First-principles data

V3Pd4 in #65, Ag dopant on a Pd site (15-fold site), 1 of 16 replaced
functional: PBEsol
electronic density of states near the Fermi level (within about 0.4 eV): 0.857 states/eV per atom

Mg2RuCoSb2 in #15
functional: vdW-DF-cx
electronic density of states near the Fermi level (within about 0.4 eV): 0.585 states/eV per atom
near-EF spin polarization: -0.52 %
maximum spin magnetic moment on a single atom: 0.456 μB

Ti5Ge3O in #193, vanadium dopant on a Ti site (8-fold site), 1 of 20 replaced
functional: PBEsol
electronic density of states near the Fermi level (within about 0.4 eV): 0.559 states/eV per atom

NiAs-type TiSe in #194, Fe dopant on a Ti site, 1 of 18 replaced
functional: r2SCAN
electronic density of states near the Fermi level (within about 0.4 eV): 0.681 states/eV per atom
near-EF spin polarization: -0.69 %
total spin magnetic moment of the cell: 5.195 μB
maximum spin magnetic moment on a single atom: 3.026 μB